Calculated properties

crystal	system	method	remark	reaction energy from total electronic energies [eV]	ΔG at 200 °C with each gas at 1 bar [eV]	ΔG at 300 °C with each gas at 1 bar [eV]	ΔG at 400 °C with each gas at 1 bar [eV]
reaction 5 Ni2Al3(s) + Ni(iPr-amd)2(g) → 11 NiAl(s) + 4 AlN(s) + 15/2 C(s) + 17/2 CH4(g)	iPr-amd: N,N'-diisopropylacetamidinate	RPBE//rev-vdW-DF2	this method missed its lab check, putting depositions too far uphill	-14.46	-19.77	-20.70	-21.61
reaction 5 MoO2Br2(g) + 18 SiH3N(CH3)2(g) → Mo5Si3(s) + 18 HN(CH3)2(g) + 5 SiBr2(g) + 10 SiO(g) + 18 H2(g)	-	r2SCAN+rVV10//rev-vdW-DF2	this method missed its lab check, putting depositions too far uphill	20.96	3.86	0.32	-3.19
reaction 5 Ti(CH3)2Cp2(g) + 9 SiH2Cl2(g) → Ti5Si3(s) + 10 CpH(g) + 6 SiHCl3(g) + 10/3 CH3CH2CH3(g) + 8/3 H2(g)	-	optB88-vdW//rev-vdW-DF2	this method missed its lab check, putting depositions too far uphill	1.35	-3.71	-4.80	-5.85
the reaction RuF5(g) + 5/6 Al(CH3)3(g) → Ru(s) + 5/6 AlF3(g) + 5/2 CH3F(g)	-	r2SCAN+rVV10//rev-vdW-DF2	this method missed its lab check, putting depositions too far uphill	-6.02	-6.59	-6.72	-6.84